First-principles data

Au at the coincidence interface of Cu(111) with cubic (3C) SiC(111) terminated by Si (interfacial solute density of one atom per 0.72 nm², 13:9 surface cells in coincidence at 13.9°, SiC side strained by -1.4% and -1.4%) was studied in RPBE (remark: the same calculation in r2SCAN missed its lab check; an idealized interface, with no sites tried inside the SiC; the conductor would break within itself first), where its Rice-Wang change in the work of separation per solute atom (negative if embrittling) (solute on the Cu fracture surface) equals -0.12 eV.
Ti in place of Si at the Σ9 (CSL) (221)[1-10] symmetric tilt GB of fluorite CoSi₂ (one segregated atom for every 1.27 nm² of boundary) was studied in PBEsol (remark: not checked against measurements), where its Rice-Wang change in the work of separation per solute atom (negative if embrittling) (solute left where the cleavage finds it) equals 1.62 eV.
the Mo(110)/double-layer graphene coincidence interface containing Mn (one solute atom in 1.12 nm², cells matched 16:22 at the surfaces, in-plane twist 6.2°, graphene strains -0.1% and -2.6%) was studied in r2SCAN+rVV10 (remark: the same calculation in r2SCAN missed its lab check; an idealized interface, with no sites tried inside the graphene), where its Rice-Wang change in the work of separation per solute atom (negative if embrittling) (solute on the graphene fracture surface) equals 3.40 eV and its change in the work of separation per area (solute on the graphene fracture surface) equals 0.49 J/m².
Within RPBE, substitutional O on N sites at the (10-11) twin boundary of WC-type TaN (one segregated atom for every 0.90 nm² of boundary) (remark: not checked against measurements) is found to have a Rice-Wang change in the work of separation per solute atom (negative if embrittling) (solute at its most stable site on either fracture surface) of -1.35 eV.
Within RPBE, Ag at the Ru(0001)/Si-terminated 3C-SiC(111) coincidence interface (interfacial solute density of one atom per 0.76 nm², 4:3 surface cells in coincidence at 30°, SiC side strained by 1.4% and 1.4%) (remark: the same calculation in r2SCAN missed its lab check; an idealized interface, with no sites tried inside the SiC) is found to have a Rice-Wang change in the work of separation per solute atom (negative if embrittling) (solute on the Ru fracture surface) of -0.76 eV.
the CoSi₂(111)/3C-SiC(111) coincidence interface (Si/Si termination) containing interstitial O (interfacial solute density of one atom per 1.10 nm², 9:13 surface cells in coincidence at 13.9°, SiC side strained by 1.5% and 1.5%) was studied in r²SCAN (remark: this method missed its lab check; an idealized interface, with no sites tried inside the SiC), where its Rice-Wang change in the work of separation per solute atom (negative if embrittling) (solute on the CoSi2 fracture surface) equals 0.50 eV and its change in the work of separation per area (solute on the CoSi2 fracture surface) equals 0.07 J/m².
Within r²SCAN, Cu-for-Si substitution at the Ru(0001)/Si-terminated CoSi₂(111) CSL interface (0.86 nm² of interface per solute atom, supercell with 7:13 surface cells, rotation angle 5.2°, in-plane strains in Ru of 2% and 2%) (remark: this method missed its lab check; an idealized interface, with no sites tried inside the Ru; the conductor would break within itself first) is found to have a Rice-Wang change in the work of separation per solute atom (negative if embrittling) (solute on the CoSi2 fracture surface) of 0.24 eV and a change in the work of separation per area (solute on the CoSi2 fracture surface) of 0.04 J/m².
Al substituting for Mo at the coincidence interface of tetragonal MoSi2(110) with Ti(0001) (one solute atom per 0.71 nm², matched at 4:9 surface cells, rotated by 0.1°, Ti strained by 2.8% and 2.5%) was studied in r²SCAN (remark: this method missed its lab check; an idealized interface, with no sites tried inside the Ti; the conductor would break within itself first), where its Rice-Wang change in the work of separation per solute atom (negative if embrittling) (solute on the MoSi2 fracture surface) equals -0.64 eV and its change in the work of separation per area (solute on the MoSi2 fracture surface) equals -0.14 J/m².
Within PBEsol, Mn substitutional for Si at the C11b MoSi₂ (211) twin boundary (one segregated atom for every 0.85 nm² of boundary) (remark: not checked against measurements) is found to have a Rice-Wang change in the work of separation per solute atom (negative if embrittling) (solute left where the cleavage finds it) of 0.51 eV.
Au impurity at the fcc-Cu Σ13(320)[001] STGB (one segregated atom for every 0.69 nm² of boundary) was studied in r²SCAN (remark: only its sign was checked against measurements), where its Rice-Wang change in the work of separation per solute atom (negative if embrittling) (solute at its most stable site on either fracture surface) equals -0.04 eV and its change in the work of separation per area (solute at its most stable site on either fracture surface) equals -0.01 J/m².
substitutional Cu_Ni at the coincidence boundary between NiAl (110) and two graphene sheets (one solute atom in 1.04 nm², cells matched 9:20 at the surfaces, in-plane twist 30°, graphene strains 0.8% and -1.2%) was studied in rev-vdW-DF2 (remark: the same calculation in r2SCAN missed its lab check; an idealized interface, with no sites tried inside the graphene), where its Rice-Wang change in the work of separation per solute atom (negative if embrittling) (solute on the NiAl fracture surface) equals 0.00 eV.
Within r²SCAN, Zn substituting for Cu at the (112)[1-10] symmetric tilt grain boundary in θ-CuAl2 (one solute atom per 0.83 nm²) (remark: not checked against measurements; the fracture surfaces are metastable) is found to have a Rice-Wang change in the work of separation per solute atom (negative if embrittling) (solute at its most stable site on either fracture surface) of -0.35 eV, a change in the work of separation per area (solute at its most stable site on either fracture surface) of -0.07 J/m² and a free-surface segregation energy from a substitutional site in bulk CuAl2 (negative if bound) (solute at its most stable site on either fracture surface) of -0.50 eV.